Simulation summary

Within RPBE//rev-vdW-DF2, BH adlayer on the Mo(111) surface (surface cell area 1.2 nm²) is found to have a mean formation energy per adsorbate (20.0 per nm², against BH3(g) and H2(g)) of -1.44 eV and a mean formation energy per adsorbate (22.5 per nm², against BH3(g) and H2(g)) of -1.32 eV.